{"compound": "single Nb atom on freestanding monolayer 1H-MoSe2 with one Mo and three adjacent Se atoms removed from the upper face", "method": "RPBE on r2SCAN+rVV10 geometries", "remark": "not checked against measurements; leaving the opening costs more", "barrier to pass through the sheet from where it lands (from above) [eV]": 0.01, "barrier to pass through the sheet from where it lands (from below) [eV]": 0.29}
{"compound": "single Cd atom on freestanding 1H-WSe2 monolayer with two adjacent Se vacancies in the top Se layer", "method": "rev-vdW-DF2 on r2SCAN+rVV10 geometries", "remark": "not checked against measurements; assumes that the spin changes freely", "barrier to pass through the sheet from where it lands (from above) [eV]": 4.00, "barrier to pass through the sheet from where it lands (from below) [eV]": 4.18}
{"compound": "one N atom on freestanding graphene bearing a divacancy whose 4 pore-rim carbon atoms have been exchanged for O", "method": "rev-vdW-DF2 on r2SCAN+rVV10 geometries", "remark": "r2SCAN+rVV10 missed the one such barrier measured; bonds of the sheet break open; partly strain, at r2SCAN+rVV10's lattice constant", "barrier to pass through the sheet from where it lands [eV]": 1.85, "energy relative to the free atom (at the transition state for passing through) [eV]": -0.70, "energy relative to ½ N2 (at the transition state for passing through) [eV]": 4.41, "energy relative to an adatom on the pristine sheet (at the transition state for passing through) [eV]": 0.08}
{"compound": "one strontium atom on free-standing monolayer 1H-MoSe2 with a vacancy of one molybdenum and all its six selenium neighbours", "method": "rev-vdW-DF2 on r2SCAN+rVV10 geometries", "remark": "not checked against measurements; the empty opening is metastable; leaving the opening costs more", "barrier to pass through the sheet from where it lands [eV]": 0.43}
{"compound": "single V atom on freestanding GaS monolayer with one S vacancy in the top S layer", "method": "RPBE on r2SCAN+rVV10 geometries", "remark": "not checked against measurements; a trap on the path costs more to leave; from below, a trap on the path costs more to leave", "barrier to pass through the sheet from where it lands (from above) [eV]": 1.56, "barrier to pass through the sheet from where it lands (from below) [eV]": 0.86}
{"compound": "isolated Li atom on free-standing monolayer 1H-MoS2 stretched biaxially by 6%, with two closest-spaced S vacancies on opposite faces", "method": "r2SCAN+rVV10", "remark": "not checked against measurements", "barrier to pass through the sheet from where it lands [eV]": 1.17}
{"compound": "one Sc atom on free-standing single-layer h-BN with an SW (55-77) defect", "method": "HSE06+rVV10 on r2SCAN+rVV10 geometries", "remark": "not checked against measurements; a trap on the path costs more to leave; from below, a trap on the path costs more to leave; the highest hop lies on one face, not in the crossing", "barrier to pass through the sheet from where it lands (from above) [eV]": 3.56, "barrier to pass through the sheet from where it lands (from below) [eV]": 0.67}
{"compound": "one P atom on free-standing monolayer 1H-WS2 with two S vacancies, one in each face and as close as they can be", "method": "r2SCAN+rVV10", "remark": "r2SCAN+rVV10 missed the one such barrier measured; bonds of the sheet break open; only between two bound sites, not for getting free; leaving the opening costs more", "barrier to pass through the sheet from where it lands [eV]": 2.42}
{"compound": "one Ga adatom on free-standing monolayer 1H-MoS2 with a pore made by emptying the three S columns around one ring", "method": "r2SCAN+rVV10", "remark": "not checked against measurements; leaving the opening costs more", "barrier to pass through the sheet from where it lands [eV]": 0.91, "barrier to pass through the sheet from its deepest site [eV]": 0.92}
{"compound": "single Sc atom on freestanding GaSe monolayer with one Se vacancy in the top Se layer", "method": "HSE06+rVV10 on r2SCAN+rVV10 geometries", "remark": "not checked against measurements; may not be converged; a trap on the path costs more to leave; from below, a trap on the path costs more to leave; leaving the opening costs more", "barrier to pass through the sheet from where it lands (from above) [eV]": 0.86, "barrier to pass through the sheet from where it lands (from below) [eV]": 0.05}
{"compound": "one Ca atom on suspended single-layer 1H-MoTe2 containing one Mo vacancy", "method": "HSE06+rVV10 on r2SCAN+rVV10 geometries", "remark": "not checked against measurements; a trap on the path costs more to leave; leaving the opening costs more", "barrier to pass through the sheet from where it lands [eV]": 0.46}
{"compound": "Fe adatom on free-standing 1L 1H-WSe2 with one top-face Se atom exchanged for O", "method": "HSE06+rVV10 on r2SCAN+rVV10 geometries", "remark": "not checked against measurements; assumes that the spin changes freely", "barrier to pass through the sheet from where it lands (from above) [eV]": 1.82, "barrier to pass through the sheet from where it lands (from below) [eV]": 1.18}